First-principles data

Task: estimate the HSE result for the F-Nb pair (F_i–Nb_Hf) in monoclinic HfO2 (charge -1, spin 1/2, about C1 symmetry, nucleus: Hf with 7 O at 2.05 to 2.26 Å, 3.42 Å from the atom with the most spin) (remark: hardly checked against measurements for such a metal; the isotropic part lacks core polarization).
Answer: isotropic ¹⁷⁷Hf hyperfine coupling a 8.71 MHz and axial ¹⁷⁷Hf hyperfine coupling b (A∥ = a + 2b) 0.62 MHz